With PBEsol ΔSCF on r2SCAN+rVV10 geometries, we obtain for a Ti atom (bonded to 4 I, and to 4 Ir of the surface) of intact adsorbed TiI4 on bare (111)-oriented iridium surface (at a coverage of 0.98/nm²) (remark: not checked against measurements; partly dissociated, with a bond stretched by over 18%; at best metastable, as a reacted form is lower; less sure for a transition metal in a compound) a core-level Ti 2p3/2 binding-energy shift (relative to Ti bonded to 4 I in gaseous titanium tetraiodide, after adding the adsorbate-free surface's work function) of -2.71 eV. With RPBE ΔSCF on r2SCAN+rVV10 geometries, we obtain for a surface Ti atom (bonded to 5 N, and to Cl of the adsorbate; level with the adsorbate-free surface's top heavy atom; one of 4 alike) beside intact adsorbed WCl5 on bare TiN (100) substrate (at a coverage of 0.86/nm²) (remark: its lab check passed, but had no case like this) a Ti 2p3/2 binding energy shift relative to the substrate peak of 0.06 eV. With r2SCAN ΔSCF on r2SCAN+rVV10 geometries, we obtain for a surface Ti atom (bonded to 5 O, and to F of the adsorbate; 1.7 Å below the adsorbate-free surface's top heavy atom; Ti-O 1.89 to 2.03 Å, Ti-adsorbate F 2.07 Å) beside intact adsorbed MoF6 on hydroxylated anatase TiO₂ (001) facet with 4.7 singly coordinated OH groups per nm² (at a coverage of 0.78/nm²) (remark: its lab check passed, but had no case like this; the real surface's full reconstruction is left out; at best metastable, as a reacted form is lower; less sure for a transition metal in a compound) a Ti 2p3/2 binding energy shift relative to the substrate peak of 0.31 eV, an initial-state contribution to the Ti 2p3/2 core-level shift relative to the substrate peak of 0.19 eV and a final-state term of ΔE_B(Ti 2p3/2) relative to the substrate peak of 0.12 eV. Calculations on a Ti atom (bonded to 4 Cl, and to Ge of the surface) of intact adsorbed TiCl4 on bare Ge(100), with buckled dimers (p(2×2)) (coverage 0.78 per nm²) with r2SCAN ΔSCF on r2SCAN+rVV10 geometries (remark: not checked against measurements; less sure, as electrons probably drifted into a level that the hole pulls down; less sure for a transition metal in a compound) yield a Ti 2p3/2 chemical shift referenced to the titanium atom bonded to 4 Cl in the free TiCl₄ molecule of -4.02 eV and a Ti 2p3/2 final-state shift (screening part only) vs. Ti bonded to 4 Cl in TiCl₄(g) of -3.07 eV.